A C atom (bonded to 3 H and C; one of 3 alike) of intact adsorbed AlEt3 on (101) face of alpha-cristobalite SiO<sub>2</sub> with 2.4 O-bound trimethylsilyl groups and 2.4 OH groups per square nanometre (coverage 0.61 per nm²) was studied in PBEsol ΔSCF on r2SCAN+rVV10 geometries (remark: not checked against measurements; one of several forms of this termination), where its core-level C 1s binding-energy shift (relative to C bonded to 3 H and C in gaseous AlEt3) equals -1.45 eV.